Simulation summary

crystal  case  theory  remark  result
low-cristobalite SiO2(101) carrying 4.9 Si-H moieties per nm²  reaction SiMe3(NMe2) → SiMe3* + NMe2* (opening one of the surface's Si-O bonds; SiMe3(NMe2) = (dimethylamino)trimethylsilane), at a gas pressure of 10 Pa, in a 1.63 nm² simulation cell  transition-state theory on ωB97M-V//r2SCAN+rVV10  r2SCAN+rVV10 missed its lab check on sticking probabilities; the product can fall back, so it assumes a further step that takes 1 s; with estimated vibrations  log10 of the net rate per site in s⁻¹, ignoring competing reactions (150 °C) -25.4; log10 of the net rate per site in s⁻¹, ignoring competing reactions (250 °C) -23.6; log10 of the net rate per site in s⁻¹, ignoring competing reactions (350 °C) -22.3; log10 of the net rate per site in s⁻¹, ignoring competing reactions (450 °C) -21.4
a-Al2O3 slab with 7.2 surface OH per nm²  reaction WF6 → WF5* + F* at a full inhibitor layer of acetic acid (bound by AcOH + OH* → C2H3O2* + H2O; 5.4 per nm²), at a gas pressure of 10 Pa, in a 1.11 nm² simulation cell  transition-state theory on rev-vdW-DF2//r2SCAN+rVV10  not checked against measurements; from a constrained structure, not a true saddle; one patch of a glass that a learned potential made; other bonds change too; the product can fall back, so it assumes a further step that takes 1 s; the reference layer relaxed to a lower form; the slab has a lower form; with estimated vibrations  log10 of the net rate per site in s⁻¹, ignoring competing reactions (250 °C) -18.8; log10 of the net rate per site in s⁻¹, ignoring competing reactions (400 °C) -17.6; log10 of the net rate per site in s⁻¹, ignoring competing reactions (550 °C) -16.7
amorphous Si3N4 film surface with NH2 and NH site densities of 4.3 and 4.3 nm⁻², respectively  reaction N-H* + MoOF4 → N-MoOF3* + HF at a full inhibitor layer of acetylacetone (enol) (bound by Hacac + NH2* → C5H7O2* + NH3; 3.4 per nm²), less one molecule per cell,, at a gas pressure of 10 Pa, in a 1.16 nm² simulation cell  transition-state theory on rev-vdW-DF2//r2SCAN+rVV10  not checked against measurements; its edge-sharing tetrahedra may be unusually reactive; one patch of a glass that a learned potential made; the slab has a lower form; with estimated vibrations  log10 of the net rate per site in s⁻¹, ignoring competing reactions (250 °C) -7.5; log10 of the net rate per site in s⁻¹, ignoring competing reactions (400 °C) -5.9; log10 of the net rate per site in s⁻¹, ignoring competing reactions (550 °C) -4.9
clean Ru(0001) surface  reaction Ta(NtBu)(NMe2)3 → C10H26N4Ta* + H* (by C-H scission; Ta(NtBu)(NMe2)3 = (tert-butylimido)tris(dimethylamido)tantalum), at a gas pressure of 10 Pa, in a 1.01 nm² simulation cell  transition-state theory on rev-vdW-DF2//r2SCAN+rVV10  this method missed its lab check on sticking probabilities; crowded by its periodic images; with estimated vibrations  log10 of the net rate per site in s⁻¹, ignoring competing reactions (150 °C) 4.1; log10 of the net rate per site in s⁻¹, ignoring competing reactions (250 °C) 4.1; log10 of the net rate per site in s⁻¹, ignoring competing reactions (350 °C) 4.0; log10 of the net rate per site in s⁻¹, ignoring competing reactions (450 °C) 4.0
clean W(110) surface  reaction HfCp(NMe2)3 → Hf(C5H5)(NMe2)2* + NMe2* (HfCp(NMe2)3 = (cyclopentadienyl)tris(dimethylamido)hafnium) at a full inhibitor layer of trimethylamine (bound by NMe3 → C3H8N* + ½ H2; 3.4 per nm²), at a gas pressure of 10 Pa, in a 1.48 nm² simulation cell  transition-state theory on r2SCAN+rVV10  not checked against measurements; from a constrained structure, not a true saddle; the final products' energy is unknown; with estimated vibrations  log10 of the net rate per site in s⁻¹, ignoring competing reactions (150 °C) -45.0; log10 of the net rate per site in s⁻¹, ignoring competing reactions (250 °C) -37.8; log10 of the net rate per site in s⁻¹, ignoring competing reactions (350 °C) -32.8
a-HfO2 slab with 6.7 surface OH per nm²  reaction O-H* + Hf(NMe2)4 → O-Hf(NMe2)3* + HNMe2 (Hf(NMe2)4 = tetrakis(dimethylamido)hafnium) at a full inhibitor layer of CF3COOH (bound by CF3COOH + OH* → C2O2F3* + H2O; 4.2 per nm²), less one molecule per cell,, at a gas pressure of 10 Pa, in a 1.19 nm² simulation cell  transition-state theory on r2SCAN+rVV10  not checked against measurements; from a constrained structure, not a true saddle; one patch of a glass that a learned potential made; with estimated vibrations  log10 of the net rate per site in s⁻¹, ignoring competing reactions (150 °C) -0.1; log10 of the net rate per site in s⁻¹, ignoring competing reactions (250 °C) -1.1; log10 of the net rate per site in s⁻¹, ignoring competing reactions (350 °C) -1.8